{"formula": "the gas-phase ion-pair formation e⁻ + Zr(NH2)3(NMe2) → Zr(NH2)3⁺ + NMe2⁻ + e⁻", "xc": "CCSD(T)//ωB97X-D3(BJ)", "remark": "not checked against measurements", "reaction threshold energy from thermochemistry at 0 K [eV]": 9.13}